{"formula": "clean (111) surface of platinum", "case": "MoCl5 adsorbed on a full inhibitor layer of butanal (bound by butanal → C4H7O* + ½ H2; 5.4 per nm²), less one molecule per cell,, 1.67 nm² surface unit cell", "xc": "r2SCAN+rVV10", "remark": "it binds more strongly between the inhibitors; the adsorbed precursor is ionized, so this holds only at about one per cell; the reference layer relaxed to a lower form", "shortest distance from the molecule's Cl to an inhibitor's H [Å]": 2.64, "height of the precursor's Mo above the undisturbed layer's top heavy atom [Å]": 1.4, "net Bader charge of the adsorbed molecule [e]": -0.62}
{"formula": "0.50 ML O/W(110) in the (2×1) phase (3-fold hollow sites)", "case": "MoCl5 adsorbed on a full inhibitor layer of aniline (bound by aniline → C6H6N* + ½ H2; 3.5 per nm²), 1.70 nm² surface unit cell", "xc": "r2SCAN+rVV10", "remark": "the adsorbed precursor is ionized, so this holds only at about one per cell", "shortest distance from the molecule's Cl to an inhibitor's H [Å]": 2.69, "height of the precursor's Mo above the undisturbed layer's top heavy atom [Å]": 3.1, "net Bader charge of the adsorbed molecule [e]": -0.54}
{"formula": "bare NiSi(010) surface, indexed in Pnma with b as the shortest axis", "case": "MoCl5 adsorbed on a full inhibitor layer of butanethiol (bound by BuSH → C4H9S* + H*; 4.4 per nm²), 1.13 nm² surface unit cell", "xc": "r2SCAN+rVV10", "remark": "the adsorbed precursor is ionized, so this holds only at about one per cell; the slab has a lower form", "shortest distance from the molecule's Cl to an inhibitor's H [Å]": 2.65, "height of the precursor's Mo above the undisturbed layer's top heavy atom [Å]": 0.5, "net Bader charge of the adsorbed molecule [e]": -0.67}
{"formula": "hydroxylated rutile SnO2(110), with 4.7 terminal OH and 4.7 bridging OH per nm²", "case": "MoCl5 adsorbed on a full inhibitor layer of (dimethylamino)trimethylsilane (bound by SiMe3(NMe2) + H* → SiC3H9* + C2H7N; 2.3 per nm²), 1.29 nm² surface unit cell", "xc": "r2SCAN+rVV10", "remark": "sensitive to the slab's thickness", "shortest distance from the molecule's Cl to an inhibitor's H [Å]": 2.93, "height of the precursor's Mo above the undisturbed layer's top heavy atom [Å]": 3.2, "net Bader charge of the adsorbed molecule [e]": -0.02}
{"formula": "amorphous HfO2 with 6.7 F per nm²", "case": "MoCl5 adsorbed on a full inhibitor layer of butanethiol (bound by BuSH + F* → C4H9S* + HF; 4.2 per nm²), 1.19 nm² cell", "xc": "r2SCAN+rVV10", "remark": "one patch of a glass that a learned potential made; the slab has a lower form", "shortest distance from the molecule's Cl to an inhibitor's H [Å]": 2.75, "height of the precursor's Mo above the undisturbed layer's top heavy atom [Å]": 0.1, "net Bader charge of the adsorbed molecule [e]": -0.22}
{"formula": "clean (110) surface of molybdenum", "case": "MoCl5 adsorbed on a full inhibitor layer of octylphosphonic acid (bound by OctPO3H2 → PC8H18O3* + ½ H2; 5.9 per nm²), less one molecule per cell,, 1.54 nm² surface unit cell", "xc": "r2SCAN+rVV10", "remark": "the adsorbed precursor is ionized, so this holds only at about one per cell; the reference layer relaxed to a lower form", "shortest distance from the molecule's Cl to an inhibitor's H [Å]": 2.57, "height of the precursor's Mo above the undisturbed layer's top heavy atom [Å]": 1.5, "net Bader charge of the adsorbed molecule [e]": -0.54}
{"formula": "a-Al2O3 with an OH site density of 7.2 sites/nm²", "case": "MoCl5 adsorbed on a full inhibitor layer of phenylphosphonic acid (bound by PhPO3H2 + OH* → PC6H6O3* + H2O; 3.6 per nm²), 1.11 nm² surface unit cell", "xc": "r2SCAN+rVV10", "remark": "one patch of a glass that a learned potential made; the slab has a lower form", "shortest distance from the molecule's Cl to an inhibitor's H [Å]": 2.74, "height of the precursor's Mo above the undisturbed layer's top heavy atom [Å]": 1.2, "net Bader charge of the adsorbed molecule [e]": -0.07}
{"formula": "pristine (100) surface of TiN", "case": "MoCl5 adsorbed on a full inhibitor layer of methanesulfonic acid (bound by MeSO3H → CH3SO3* + ½ H2; 5.6 per nm²), less one molecule per cell,, 1.78 nm² surface unit cell", "xc": "r2SCAN+rVV10", "remark": "the adsorbed precursor is ionized, so this holds only at about one per cell", "shortest distance from the molecule's Cl to an inhibitor's H [Å]": 2.44, "height of the precursor's Mo above the undisturbed layer's top heavy atom [Å]": 1.6, "net Bader charge of the adsorbed molecule [e]": -0.76}